compound & symmetry & system & theory & result \\
\hline
Ge1 O8 Sn3 & Pmmm & -0.5% biaxial strain in the (010) plane & mBJ & calculated smallest direct gap 2.592 eV \\
F6 Nb1 Sr1 & Fm$\bar{3}$m & -2.4% uniaxial strain along [110] & GGA-PBEsol & reflectance at 589 nm 3.035 %; refractive index at 589 nm 1.422; extinction coefficient at 589 nm 0.003; refractive index at 193 nm 2.068; extinction coefficient at 193 nm 0.046 \\